{"formula": "Ti2PtNiSi2", "sg": "R3m, No. 160", "xc": "SCAN+rVV10", "E_f [eV atom⁻¹]": -1.0}
{"formula": "ScAgZn6", "sg": "Cmmm, No. 65", "case": "Cmmm configuration", "xc": "DFT (r2SCAN)", "E_f [eV atom⁻¹]": -0.1}
{"formula": "V2Ta3Mo2C7", "sg": "R3m, No. 160", "xc": "SevenNet-l3i5 (machine-learned potential)", "E_f [eV atom⁻¹]": -0.4}
{"formula": "In2AlP2As", "sg": "P3m1", "xc": "hybrid DFT (HSE06)", "E_f [eV atom⁻¹]": -0.4}
{"formula": "AgAlHBr3", "sg": "P1, No. 1", "xc": "hybrid DFT (HSE06)", "E_f [eV atom⁻¹]": -0.8}
{"formula": "ordered Y2S0.5Te2.5", "sg": "C2/m, No. 12", "xc": "hybrid DFT (HSE06)", "E_f [eV atom⁻¹]": -1.7}
{"formula": "LaCuAuGe2", "sg": "I-4m2, No. 119", "xc": "DFT (r2SCAN)", "E_f [eV atom⁻¹]": -0.6}
{"formula": "Ti6Al2C", "sg": "Fm-3m, No. 225", "xc": "DFT (r2SCAN)", "E_f [eV atom⁻¹]": -0.5}
{"formula": "ordered Ta0.5Nb0.5WCo4", "sg": "P3m1, No. 156", "xc": "DFT (PBEsol)", "E_f [eV atom⁻¹]": -0.1}
{"formula": "HfSn2", "sg": "Cmcm, No. 63", "xc": "SevenNet-0 (machine-learned potential)", "E_f [eV atom⁻¹]": -0.2}
{"formula": "C4H4GaI3N2", "sg": "P-1, No. 2", "xc": "optPBE-vdW", "remark": "doubtful: it includes the strain energy of another functional's geometry", "E_f [eV atom⁻¹]": -0.3}
{"formula": "Bi2Sb2S3", "sg": "R-3m, No. 166", "xc": "PET-OMAD-S+D3(BJ) (machine-learned potential)", "E_f [eV atom⁻¹]": -0.3}
{"formula": "SrCaIrRh3", "sg": "R3m, No. 160", "xc": "LAK", "remark": "doubtful: it includes the strain energy of another functional's geometry", "E_f [eV atom⁻¹]": -0.4}
{"formula": "IrPd2Ge4", "sg": "P-1, No. 2", "xc": "r²SCAN+rVV10", "remark": "doubtful: it includes the strain energy of another functional's geometry", "E_f [eV atom⁻¹]": -0.3}
{"formula": "TlFeF6", "sg": "R-3, No. 148", "xc": "DFT (r2SCAN)", "E_f [eV atom⁻¹]": -2.3}
{"formula": "Ru3Rh2Co2", "sg": "C2/m, No. 12", "xc": "DFT (r2SCAN)", "remark": "doubtful: it includes the strain energy of another functional's geometry", "E_f [eV atom⁻¹]": 0.1}